Computed values

We ran DFT (r2SCAN) on Co$_{4}$Ir$_{2}$MoTa (No. 65) (+1.5% uniaxial strain along [001]) and found that its total magnetic moment per atom is 0.29 μB/atom.

We ran DFT (LDA) on Al$_{3}$B$_{4}$N$_{4}$P$_{3}$ (No. 44) (remark: doubtful) and found that its near-Fermi-level density of states (DOS, window half-width ≈ 0.4 eV) is 0.138 states/eV per atom.